According to DFT-r2SCAN, an O atom (bonded to 3 Ga; 3.35 Å from the defect) at an O vacancy (charge +2; the missing O was bonded to 1 In, 1 Ga and 1 Zn; nearest metals In at 2.3 Å, Zn at 2.4 Å, Ga at 2.7 Å, Zn at 2.9 Å and Zn at 3.5 Å) in low-density non-crystalline InGaZnO<sub>4</sub> (mass density 4.75 g/cm³) (remark: not checked against measurements; a learned potential made the glass; includes a lasting rearrangement of the glass; without the cell's charged background, about 0.2 eV higher per unit of positive charge; with the core hole its sign may differ) has an initial-state O 1s core-level binding energy shift relative to the O average in the defect-free film of 0.37 eV and an O 1s binding energy shift without final-state effects, relative to the same atom in the absence of the defect of -0.14 eV.